formula	symmetry	theory	remark	energy of mixing from Cu2Bi2HfO4Se2 and Cu2Bi2HfO4S2 in the I4/mmm structure [meV/atom]
Hf$_{2}$Bi$_{4}$Cu$_{4}$O$_{8}$Se$_{3}$S	Amm2	SevenNet-l3i5 (machine-learned potential)	doubtful: the cell and its end members may not have kept one structure	0.237